Computed values

| Crystal | Symmetry | Functional | Hyperbolic bandwidth [eV] | Mean imaginary dielectric constant ε₂ due to interband transitions at wavelengths of 800 to 2500 nm |
|---|---|---|---|---|
| YSc2Zr | Amm2 | DFT-r2SCAN | 0.00 | 30 |